NaNbSe4Tl2 [No. 121] by r²SCAN (remark: without LO-TO splitting) => top optical phonon 309 cm⁻¹
ordered Ni5Sn0.5Si0.5 [No. 12] by N12 => density of states within about 0.4 eV of the Fermi level 1.309 states/eV per atom, largest spin moment on one atom 0.000 μB
ordered Sb0.5As0.5Bi3 [No. 160] by BLYP+D3(BJ)+SOC => shear modulus (Hill average) 15.53 GPa, Young's modulus (Hill average) 40.68 GPa, Poisson's ratio (Hill average) 0.310, longitudinal speed of sound in a polycrystal 2.514 km/s, transverse speed of sound in a polycrystal 1.320 km/s, elastic Debye temperature 135.9 K
Ta4AlGa3B4 [Cm] by r²SCAN => volume 12.5 Å³ per atom
Ti2Nb2VN5 [P3m1] by MS-PBEl => density of states within about 0.2 eV of the Fermi level 0.517 states/eV per atom
CdCl4Ti2 [No. 12], at 2 GPa by HSE06 => calculated band gap 0.00 eV
IrRu3Sr8 [No. 221] by HSE06 => bulk modulus 35 GPa
In4N2PAs [I-4] by r²SCAN => lattice constant a 5.529 Å, lattice constant c 10.76 Å, density 5.990 g/cm³, mean distance to the nearest neighbour 2.291 Å, shortest distance from In to its first shell of neighbours 2.193 Å, longest distance from In to its first shell of neighbours 2.199 Å
LaLu5Bi2O6 [Cm] by MACE-MPA-0 (machine-learned potential) (remark: doubtful: it relaxed to a cell whose proportions differ from the given one's by over 8%) => volume 18.7 Å³ per atom
Ir2CoNiGe8 [I4/mmm] by vdW-DF3-opt2 => density of states within about 0.4 eV of the Fermi level 0.362 states/eV per atom
HfNiPtZn [No. 216], (111) in-plane biaxial strain of -1% by PBEsol => calculated band gap 0.00 eV
ordered Cd0.25Zn0.75O [No. 166] by PBEsol => lowest optical phonon at the zone centre (negative if imaginary) 79.19 cm⁻¹